Relaxed structures from a DFT study of atomic N adsorbed on bare TiC(100)

They can include metastable forms and reference structures, such as a clean host or a free molecule. Learned potentials proposed many of the starting structures, and made any amorphous part.

A slab (C52NTi52), relaxed in r2SCAN+rVV10 with the first 52 atoms held:
105
Lattice="11.0156 0 0 0 11.0156 0 0 0 24" pbc="T T F"
C 0 0 5
Ti 2.118 0.424 5
C 4.237 0.847 5
Ti 6.355 1.271 5
C 8.473 1.695 5
Ti 10.592 2.118 5
C 1.695 2.542 5
Ti 3.813 2.966 5
C 5.931 3.389 5
Ti 8.05 3.813 5
C 10.168 4.237 5
Ti 1.271 4.66 5
C 3.389 5.084 5
Ti 5.508 5.508 5
C 7.626 5.931 5
Ti 9.745 6.355 5
C 0.847 6.779 5
Ti 2.966 7.203 5
C 5.084 7.626 5
Ti 7.203 8.05 5
C 9.321 8.473 5
Ti 0.424 8.897 5
C 2.542 9.321 5
Ti 4.66 9.745 5
C 6.779 10.168 5
Ti 8.897 10.592 5
Ti 0 0 7.16
C 2.118 0.424 7.16
Ti 4.237 0.847 7.16
C 6.355 1.271 7.16
Ti 8.473 1.695 7.16
C 10.592 2.118 7.16
Ti 1.695 2.542 7.16
C 3.813 2.966 7.16
Ti 5.931 3.389 7.16
C 8.05 3.813 7.16
Ti 10.168 4.237 7.16
C 1.271 4.66 7.16
Ti 3.389 5.084 7.16
C 5.508 5.508 7.16
Ti 7.626 5.931 7.16
C 9.745 6.355 7.16
Ti 0.847 6.779 7.16
C 2.966 7.203 7.16
Ti 5.084 7.626 7.16
C 7.203 8.05 7.16
Ti 9.321 8.473 7.16
C 0.424 8.897 7.16
Ti 2.542 9.321 7.16
C 4.66 9.745 7.16
Ti 6.779 10.168 7.16
C 8.897 10.592 7.16
Ti 2.119 0.427 9.301
C 4.238 0.85 9.318
Ti 6.353 1.274 9.289
C 8.47 1.696 9.316
Ti 10.588 2.131 9.285
C 1.695 2.547 9.321
Ti 3.814 2.965 9.291
C 5.93 3.388 9.315
Ti 8.044 3.809 9.287
C 10.169 4.228 9.316
Ti 1.274 4.655 9.289
C 3.388 5.083 9.319
Ti 5.509 5.506 9.291
C 7.62 5.929 9.316
Ti 9.745 6.357 9.316
C 0.848 6.784 9.343
Ti 2.965 7.2 9.303
C 5.089 7.624 9.32
Ti 7.197 8.048 9.288
C 9.326 8.476 9.337
Ti 0.42 8.893 9.275
C 2.539 9.322 9.339
Ti 4.673 9.747 9.283
C 6.776 10.167 9.321
Ti 8.898 10.589 9.302
C 0.003 11.011 9.341
Ti 10.995 0.107 11.402
Ti 4.244 0.865 11.395
Ti 8.452 1.7 11.391
Ti 1.708 2.551 11.4
Ti 5.929 3.388 11.395
Ti 10.147 4.228 11.392
Ti 3.405 5.075 11.395
Ti 7.615 5.908 11.39
Ti 0.875 6.671 11.438
Ti 5.094 7.609 11.398
Ti 9.209 8.461 11.438
Ti 2.655 9.342 11.397
Ti 6.772 10.182 11.394
C 2.126 0.432 11.513
C 6.352 1.268 11.499
C 10.593 2.105 11.497
C 3.814 2.963 11.5
C 8.04 3.797 11.498
C 1.273 4.655 11.517
C 5.5 5.497 11.498
C 9.699 6.277 11.468
C 2.977 7.196 11.505
C 7.196 8.047 11.519
C 4.659 9.746 11.5
C 8.882 10.596 11.499
C 0.472 8.937 11.739
N 10.988 8.284 12.677

A slab (C52NTi52), relaxed in rev-vdW-DF2 with the first 52 atoms held:
105
Lattice="11.0101 0 0 0 11.0101 0 0 0 23.988" pbc="T T F"
C 0 0 4.997
Ti 2.117 0.424 4.997
C 4.235 0.847 4.997
Ti 6.352 1.27 4.997
C 8.469 1.694 4.997
Ti 10.587 2.117 4.997
C 1.694 2.541 4.997
Ti 3.811 2.965 4.997
C 5.928 3.387 4.997
Ti 8.046 3.811 4.997
C 10.163 4.235 4.997
Ti 1.27 4.658 4.997
C 3.387 5.082 4.997
Ti 5.505 5.505 4.997
C 7.622 5.928 4.997
Ti 9.74 6.352 4.997
C 0.847 6.776 4.997
Ti 2.965 7.199 4.997
C 5.082 7.622 4.997
Ti 7.199 8.046 4.997
C 9.316 8.469 4.997
Ti 0.424 8.893 4.997
C 2.541 9.316 4.997
Ti 4.658 9.74 4.997
C 6.776 10.163 4.997
Ti 8.893 10.587 4.997
Ti 0 0 7.156
C 2.117 0.424 7.156
Ti 4.235 0.847 7.156
C 6.352 1.27 7.156
Ti 8.469 1.694 7.156
C 10.587 2.117 7.156
Ti 1.694 2.541 7.156
C 3.811 2.965 7.156
Ti 5.928 3.387 7.156
C 8.046 3.811 7.156
Ti 10.163 4.235 7.156
C 1.27 4.658 7.156
Ti 3.387 5.082 7.156
C 5.505 5.505 7.156
Ti 7.622 5.928 7.156
C 9.74 6.352 7.156
Ti 0.847 6.776 7.156
C 2.965 7.199 7.156
Ti 5.082 7.622 7.156
C 7.199 8.046 7.156
Ti 9.316 8.469 7.156
C 0.424 8.893 7.156
Ti 2.541 9.316 7.156
C 4.658 9.74 7.156
Ti 6.776 10.163 7.156
C 8.893 10.587 7.156
Ti 2.118 0.423 9.213
C 0.013 0.002 9.336
C 4.226 0.845 9.323
Ti 6.36 1.272 9.281
C 8.468 1.692 9.311
Ti 10.592 2.107 9.308
C 1.698 2.531 9.346
Ti 3.807 2.964 9.298
C 5.929 3.389 9.309
Ti 8.044 3.813 9.283
C 10.162 4.236 9.309
Ti 1.268 4.663 9.284
C 3.387 5.085 9.315
Ti 5.505 5.506 9.285
C 7.621 5.928 9.308
Ti 9.737 6.349 9.284
C 0.847 6.77 9.314
Ti 2.964 7.195 9.284
C 5.081 7.622 9.311
Ti 7.198 8.045 9.286
C 9.313 8.469 9.311
Ti 0.425 8.902 9.309
C 2.539 9.326 9.346
Ti 4.654 9.741 9.299
C 6.778 10.164 9.312
Ti 8.888 10.585 9.283
Ti 4.338 0.869 11.393
Ti 8.455 1.71 11.385
Ti 1.675 2.629 11.427
Ti 5.935 3.401 11.384
Ti 10.144 4.238 11.38
Ti 3.399 5.092 11.389
Ti 7.619 5.928 11.386
Ti 0.829 6.764 11.384
Ti 5.094 7.618 11.384
Ti 9.302 8.448 11.382
Ti 2.554 9.226 11.429
Ti 6.784 10.156 11.39
C 6.365 1.276 11.508
C 10.559 2.143 11.487
C 3.824 2.983 11.504
C 8.043 3.815 11.495
C 1.279 4.637 11.501
C 5.506 5.507 11.501
C 9.733 6.348 11.495
C 2.965 7.216 11.503
C 7.196 8.04 11.497
C 0.404 8.848 11.486
C 4.672 9.731 11.507
C 8.887 10.583 11.52
Ti 10.887 10.984 11.45
C 2.379 0.473 12.133
N 1.411 0.265 12.854

A slab (C52NTi52), relaxed in vdW-DF2 with the first 52 atoms held:
105
Lattice="11.2415 0 0 0 11.2415 0 0 0 24.492" pbc="T T F"
C 0 0 5.103
Ti 2.161 0.433 5.103
C 4.324 0.864 5.103
Ti 6.485 1.297 5.103
C 8.647 1.73 5.103
Ti 10.809 2.161 5.103
C 1.73 2.594 5.103
Ti 3.891 3.027 5.103
C 6.053 3.459 5.103
Ti 8.215 3.891 5.103
C 10.376 4.324 5.103
Ti 1.297 4.755 5.103
C 3.459 5.188 5.103
Ti 5.621 5.621 5.103
C 7.782 6.053 5.103
Ti 9.945 6.485 5.103
C 0.864 6.918 5.103
Ti 3.027 7.351 5.103
C 5.188 7.782 5.103
Ti 7.351 8.215 5.103
C 9.512 8.647 5.103
Ti 0.433 9.079 5.103
C 2.594 9.512 5.103
Ti 4.755 9.945 5.103
C 6.918 10.376 5.103
Ti 9.079 10.809 5.103
Ti 0 0 7.307
C 2.161 0.433 7.307
Ti 4.324 0.864 7.307
C 6.485 1.297 7.307
Ti 8.647 1.73 7.307
C 10.809 2.161 7.307
Ti 1.73 2.594 7.307
C 3.891 3.027 7.307
Ti 6.053 3.459 7.307
C 8.215 3.891 7.307
Ti 10.376 4.324 7.307
C 1.297 4.755 7.307
Ti 3.459 5.188 7.307
C 5.621 5.621 7.307
Ti 7.782 6.053 7.307
C 9.945 6.485 7.307
Ti 0.864 6.918 7.307
C 3.027 7.351 7.307
Ti 5.188 7.782 7.307
C 7.351 8.215 7.307
Ti 9.512 8.647 7.307
C 0.433 9.079 7.307
Ti 2.594 9.512 7.307
C 4.755 9.945 7.307
Ti 6.918 10.376 7.307
C 9.079 10.809 7.307
Ti 2.166 0.433 9.376
C 4.311 0.863 9.535
Ti 6.495 1.3 9.47
C 8.641 1.727 9.511
Ti 10.819 2.147 9.515
Ti 3.885 3.021 9.5
C 6.054 3.461 9.506
Ti 8.213 3.893 9.471
C 10.374 4.326 9.506
Ti 1.294 4.765 9.471
C 3.459 5.196 9.512
Ti 5.623 5.622 9.472
C 7.781 6.052 9.502
Ti 9.941 6.482 9.472
C 0.865 6.909 9.512
Ti 3.029 7.342 9.47
C 5.19 7.782 9.506
Ti 7.351 8.213 9.474
C 9.508 8.646 9.508
Ti 0.436 9.096 9.515
Ti 4.748 9.949 9.5
C 6.924 10.378 9.512
Ti 9.069 10.806 9.469
C 0.016 0.003 9.554
C 1.733 2.58 9.553
C 2.592 9.526 9.554
Ti 8.625 1.757 11.619
Ti 6.06 3.482 11.612
Ti 10.345 4.328 11.609
Ti 3.482 5.204 11.618
Ti 7.779 6.051 11.614
Ti 0.836 6.905 11.614
Ti 5.217 7.775 11.612
Ti 9.496 8.612 11.612
Ti 6.928 10.361 11.619
Ti 4.454 0.891 11.651
C 6.491 1.302 11.741
C 10.783 2.184 11.722
Ti 1.704 2.735 11.67
C 3.904 3.053 11.734
C 8.212 3.896 11.724
C 1.304 4.737 11.734
C 5.623 5.624 11.728
C 9.939 6.481 11.724
C 3.028 7.369 11.735
C 7.35 8.209 11.725
C 0.418 9.04 11.721
Ti 2.623 9.372 11.672
C 4.777 9.931 11.737
Ti 11.069 11.207 11.704
C 9.078 10.805 11.758
C 2.496 0.497 12.59
N 1.458 0.281 13.152

A slab (C52NTi52), relaxed in RPBE with the first 52 atoms held:
105
Lattice="11.1137 0 0 0 11.1137 0 0 0 24.2136" pbc="T T F"
C 0 0 5.045
Ti 2.137 0.428 5.045
C 4.275 0.855 5.045
Ti 6.412 1.282 5.045
C 8.548 1.71 5.045
Ti 10.686 2.137 5.045
C 1.71 2.565 5.045
Ti 3.847 2.992 5.045
C 5.984 3.419 5.045
Ti 8.122 3.847 5.045
C 10.258 4.275 5.045
Ti 1.282 4.702 5.045
C 3.419 5.129 5.045
Ti 5.557 5.557 5.045
C 7.694 5.984 5.045
Ti 9.832 6.412 5.045
C 0.855 6.839 5.045
Ti 2.992 7.267 5.045
C 5.129 7.694 5.045
Ti 7.267 8.122 5.045
C 9.404 8.548 5.045
Ti 0.428 8.976 5.045
C 2.565 9.404 5.045
Ti 4.702 9.832 5.045
C 6.839 10.258 5.045
Ti 8.976 10.686 5.045
Ti 0 0 7.224
C 2.137 0.428 7.224
Ti 4.275 0.855 7.224
C 6.412 1.282 7.224
Ti 8.548 1.71 7.224
C 10.686 2.137 7.224
Ti 1.71 2.565 7.224
C 3.847 2.992 7.224
Ti 5.984 3.419 7.224
C 8.122 3.847 7.224
Ti 10.258 4.275 7.224
C 1.282 4.702 7.224
Ti 3.419 5.129 7.224
C 5.557 5.557 7.224
Ti 7.694 5.984 7.224
C 9.832 6.412 7.224
Ti 0.855 6.839 7.224
C 2.992 7.267 7.224
Ti 5.129 7.694 7.224
C 7.267 8.122 7.224
Ti 9.404 8.548 7.224
C 0.428 8.976 7.224
Ti 2.565 9.404 7.224
C 4.702 9.832 7.224
Ti 6.839 10.258 7.224
C 8.976 10.686 7.224
Ti 2.139 0.427 9.289
C 0.015 0.003 9.432
C 4.264 0.853 9.415
Ti 6.419 1.284 9.368
C 8.546 1.708 9.399
Ti 10.693 2.126 9.399
C 1.714 2.555 9.435
Ti 3.842 2.99 9.387
C 5.985 3.421 9.396
Ti 8.119 3.849 9.369
C 10.257 4.276 9.396
Ti 1.28 4.709 9.369
C 3.42 5.134 9.402
Ti 5.558 5.557 9.37
C 7.693 5.984 9.394
Ti 9.828 6.408 9.37
C 0.855 6.833 9.401
Ti 2.993 7.261 9.369
C 5.13 7.694 9.397
Ti 7.266 8.12 9.371
C 9.401 8.549 9.398
Ti 0.43 8.988 9.4
C 2.563 9.414 9.436
Ti 4.697 9.833 9.388
C 6.843 10.26 9.401
Ti 8.971 10.685 9.37
Ti 4.383 0.877 11.508
Ti 8.532 1.73 11.488
Ti 1.689 2.675 11.533
Ti 5.991 3.435 11.486
Ti 10.235 4.278 11.482
Ti 3.435 5.141 11.49
Ti 7.69 5.983 11.488
Ti 0.833 6.828 11.486
Ti 5.147 7.688 11.486
Ti 9.39 8.524 11.484
Ti 2.585 9.293 11.535
Ti 6.848 10.249 11.492
C 6.422 1.288 11.621
C 10.659 2.162 11.603
C 3.859 3.013 11.619
C 8.118 3.852 11.607
C 1.289 4.683 11.613
C 5.558 5.559 11.612
C 9.825 6.407 11.607
C 2.994 7.283 11.615
C 7.265 8.115 11.609
C 0.411 8.933 11.601
C 4.718 9.82 11.621
C 8.974 10.683 11.633
Ti 10.978 11.086 11.566
C 2.424 0.481 12.348
N 1.433 0.27 13.027
